Computed values

We ran PBEsol+DMFT on Ta3Nb3In2 [I4mm] and found that its maximum PM-phase persistent d-shell moment is 0.098 μB, its largest instantaneous d-electron local moment is 1.755 μB and its quasiparticle mass enhancement is 1.065. When VTiSTe3 [P3m1, no. 156] is calculated with PBEsol+DMFT, the maximum PM-phase persistent d-shell moment is 1.581 μB, the largest instantaneous d-electron local moment is 2.289 μB and the quasiparticle mass enhancement is 2.636.